Calculated properties

tetragonal TaVSe$_5$ [I4mm, tetragonal], pressurized to 6 GPa / MACE-MPA-0 (machine-learned potential) / average volume per atom 24 Å³/atom
monoclinic Hf$_2$VC$_3$ [C2/m, monoclinic] / GGA-PBE / N(E) within ~0.4 eV of E$_F$ 0.344 states/eV per atom / configurational energy (P2/m ordering taken as zero) -43.79 meV per atom